Computed values

Within LAK ΔSCF on r2SCAN geometries, a Pt atom (bonded to 1 O at 2.00 Å and 9 Pt at 2.70 to 2.96 Å; bonded to the added O; in the electrode's outer plane) at interstitial O (1.9 Å into the monoclinic HfO2(010) from the electrode's outer plane) in a stack of m-HfO₂(010) sandwiched by Pt(111) electrodes (remark: atoms' shifts narrowly missed their lab check; one small model of the interface) is found to have a core-level Pt 4f binding-energy shift (relative to the mean line inside the electrode without the defect) of 0.54 eV.
A surface Ge atom (bonded to 3 Ge, and to C of the adsorbate; 0.3 Å below the adsorbate-free surface's top heavy atom; Ge-Ge 2.47 to 2.57 Å, Ge-adsorbate C 1.99 Å) beside the adsorbed product of the step ZnEt* → Zn* + Et* (earlier: ZnEt2 dissociates at its bond to Et) on pristine p(2×2)-reconstructed Ge(100) with buckled dimers (surface coverage 0.78 nm⁻²) was studied in r2SCAN on r2SCAN+rVV10 geometries (remark: the product may have lower forms), where its Bader charge of Ge (ground state) equals 0.36 e and its Bader charge of Ge (with the core hole, counting its charge) equals 0.07 e.